Computed values

r2SCAN gives Ag$_{7}$Ga$_{2}$Al$_{2}$ (Imm2, orthorhombic) an intraband plasma frequency of 6.03 eV, a r.m.s. Fermi speed of 9.63 ×10⁵ m/s, a ρλ of 14.0 ×10⁻¹⁶ Ω m², a minimum plasma energy ħω_p of 5.45 eV, a Drude plasma energy (maximum over directions) of 6.81 eV and an electrical resistivity times electron mean free path (ρ·λ) for transport along the best axis of 11.5 ×10⁻¹⁶ Ω m².
r2SCAN+rVV10 predicts that ZrSeI (Pmmn) has an intraband plasma frequency of 3.54 eV, a r.m.s. Fermi speed of 5.98 ×10⁵ m/s, a ρλ of 24.7 ×10⁻¹⁶ Ω m², a minimum plasma energy ħω_p of 0.43 eV, a Drude plasma energy (maximum over directions) of 5.38 eV and an electrical resistivity times electron mean free path (ρ·λ) for transport along the best axis of 11.6 ×10⁻¹⁶ Ω m².